DFT results

LaCu2Si2 (#139) by DFT-PBE → ρ 6.204 g/cm3, nearest-neighbor distance averaged over all atoms 2.586 Å, unit-cell parameter a 4.163 Å, c 9.950 Å, average Cu-site bond length (4 nearest neighbors) 2.439 Å [measured: a = 4.152, c = 9.932 Å (ThCr2Si2 type, powder, 300 K, X-ray diffraction)]
CZTSe (Cu2ZnSnSe4) (#38) by DFT-r2SCAN → ρ 5.618 g/cm3, nearest-neighbor distance averaged over all atoms 2.425 Å [measured: Cu2ZnSnSe4 (I-4): density 5.67 g/cm³]
NbRhCoAg (#47) by DFT-PBEsol → ρ 10.64 g/cm3, nearest-neighbor distance averaged over all atoms 2.668 Å, unit-cell parameter a 3.550 Å, lattice constant b 3.983 Å, c 4.001 Å, average Rh-site bond length (12 nearest neighbors) 2.722 Å
β-AuMn by DFT-PBE (remark: not the ground state) → ρ 12.57 g/cm3, nearest-neighbor distance averaged over all atoms 2.786 Å, unit-cell parameter a 3.217 Å, average Mn-site bond length (8 nearest neighbors) 2.786 Å [measured: a = 3.255 Å (β, CsCl type)]